Simulation summary

r2SCAN run on K2LiCrH6 (space group P-3m1) finished: maximum on-site magnetic moment = 2.13 μB, magnetisation μ0M = 0.00 T, energy of the lowest non-ferromagnetic order relative to the ferromagnetic state = -2 meV per magnetic atom
r2SCAN run on Ti2FeCo2Sb3 (space group P3m1) finished: maximum on-site magnetic moment = 3.12 μB, magnetisation μ0M = 0.00 T, energy of the lowest non-ferromagnetic order relative to the ferromagnetic state = -173 meV per magnetic atom
r2SCAN run on Mn2Fe3Ga (space group P-3m1) finished: maximum on-site magnetic moment = 2.83 μB, magnetisation μ0M = 0.00 T, absolute spin polarisation at the Fermi level = 0.00 %, energy of the lowest non-ferromagnetic order relative to the ferromagnetic state = -59 meV per magnetic atom
r²SCAN+rVV10 run on ScTi3Sb4 (space group R-3m) finished: maximum on-site magnetic moment = 0.77 μB, magnetisation μ0M = 0.00 T, absolute spin polarisation at the Fermi level = 0.00 %
r2SCAN run on Ba4Mn2TiSbO11 (space group I4_1md) finished: maximum on-site magnetic moment = 3.80 μB, magnetisation μ0M = 0.00 T, energy of the lowest non-ferromagnetic order relative to the ferromagnetic state = -12 meV per magnetic atom
r2SCAN run on YFe4Al8 (space group I4/mmm) finished: maximum on-site magnetic moment = 2.01 μB, magnetisation μ0M = 0.43 T, absolute spin polarisation at the Fermi level = 45 %, energy of the lowest non-ferromagnetic order relative to the ferromagnetic state = 5 meV per magnetic atom
r2SCAN run on Ca2MnAl3 (space group C2) finished: maximum on-site magnetic moment = 4.01 μB, magnetisation μ0M = 0.00 T, absolute spin polarisation at the Fermi level = 0.00 %, energy of the lowest non-ferromagnetic order relative to the ferromagnetic state = -133 meV per magnetic atom
r2SCAN run on MnFeSn4 (space group P4/nbm) finished: maximum on-site magnetic moment = 3.56 μB, magnetisation μ0M = 0.00 T, absolute spin polarisation at the Fermi level = 0.00 %, energy of the lowest non-ferromagnetic order relative to the ferromagnetic state = -26 meV per magnetic atom
r2SCAN run on Nb6Mn6ZnGaSi4 (space group P-62m) finished: maximum on-site magnetic moment = 3.29 μB, magnetisation μ0M = 0.74 T, absolute spin polarisation at the Fermi level = 51 %, energy of the lowest non-ferromagnetic order relative to the ferromagnetic state = 22 meV per magnetic atom
r²SCAN+rVV10 run on FeSnSe3 (space group P-1) finished: maximum on-site magnetic moment = 3.27 μB, magnetisation μ0M = 0.00 T, energy of the lowest non-ferromagnetic order relative to the ferromagnetic state = -159 meV per magnetic atom
r²SCAN+rVV10 run on Mn2Sc2S5 (space group Cm) finished: maximum on-site magnetic moment = 4.22 μB, magnetisation μ0M = 0.00 T, energy of the lowest non-ferromagnetic order relative to the ferromagnetic state = -148 meV per magnetic atom
r2SCAN run on TlOsO3 (space group P-31c) finished: maximum on-site magnetic moment = 1.15 μB, magnetisation μ0M = 0.00 T
r2SCAN run on LaAlTcO5 (space group C2/c) finished: maximum on-site magnetic moment = 1.54 μB, magnetisation μ0M = 0.00 T, energy of the lowest non-ferromagnetic order relative to the ferromagnetic state = -114 meV per magnetic atom
r2SCAN run on Sc2B (space group Cmcm) finished: maximum on-site magnetic moment = 0.64 μB, magnetisation μ0M = 0.00 T, absolute spin polarisation at the Fermi level = 0.00 %, energy of the lowest non-ferromagnetic order relative to the ferromagnetic state = -7 meV per magnetic atom
r2SCAN run on CoAgGe (space group P21/m) finished: maximum on-site magnetic moment = 1.52 μB, magnetisation μ0M = 0.00 T, absolute spin polarisation at the Fermi level = 0.00 %, energy of the lowest non-ferromagnetic order relative to the ferromagnetic state = -34 meV per magnetic atom
r²SCAN+U run on Fe3O4 (space group C2/m) finished: maximum on-site magnetic moment = 3.92 μB, magnetisation μ0M = 0.61 T, energy of the lowest non-ferromagnetic order relative to the ferromagnetic state = -183 meV per magnetic atom; vs measured: Fe3O4 (Fd-3m): ordered moment 3.82 μB (for Fe, A site, polarized neutron diffraction), saturation magnetisation 0.61 T (ceramic, 298 K)